At the r²SCAN level, VOF3 (P21/c, no. 14) shows a high-frequency dielectric constant ε_∞ (r2SCAN) of 2.47.
At the r²SCAN level, LaLuSc2O6 (Pmc21, no. 26) shows a high-frequency dielectric constant ε_∞ (r2SCAN) of 4.51.
According to r²SCAN, AlTi3Si3O12N (R3, no. 146) has a high-frequency dielectric constant ε_∞ (r2SCAN) of 4.15.
Measurements on V2O5 (Pmmn) find an electronic permittivity of 4. At the r²SCAN level, V2O5 (Cc, no. 9) shows a high-frequency dielectric constant ε_∞ (r2SCAN) of 5.34.
According to r²SCAN, Ba(IO3)2·H2O (P-1) has a high-frequency dielectric constant ε_∞ (r2SCAN) of 3.32.
At the r²SCAN level, MgZn3O4 (Pm-3m, no. 221) shows a high-frequency dielectric constant ε_∞ (r2SCAN) of 4.32.
According to r²SCAN, BeCo2O4 (Imma) has a high-frequency dielectric constant ε_∞ (r2SCAN) of 7.56.
According to r²SCAN, Li5MgZnAs3 (Cm, no. 8) has a high-frequency dielectric constant ε_∞ (r2SCAN) of 8.37.
According to r²SCAN, Cs2Rb2Te3S3 (P1) has a high-frequency dielectric constant ε_∞ (r2SCAN) of 5.45.
At the r²SCAN level, GeSi4Se6 (F-43m) shows a high-frequency dielectric constant ε_∞ (r2SCAN) of 6.12.
According to r²SCAN, BaSO3 (R3m, no. 160) has a high-frequency dielectric constant ε_∞ (r2SCAN) of 3.04.
At the r²SCAN level, Cd2SnTe3 (R3m) shows a high-frequency dielectric constant ε_∞ (r2SCAN) of 10.42.
According to r²SCAN, Na2S3 (C2) has a high-frequency dielectric constant ε_∞ (r2SCAN) of 4.25.
According to r²SCAN, olivine-type Ca2GeO4 has a high-frequency dielectric constant ε_∞ (r2SCAN) of 3.01.
At the r²SCAN level, TlBiTi2O6 (R3m, no. 160) shows a high-frequency dielectric constant ε_∞ (r2SCAN) of 6.47.
According to r²SCAN, Cd2(BF4)As (I-42d, no. 122) has a high-frequency dielectric constant ε_∞ (r2SCAN) of 3.61.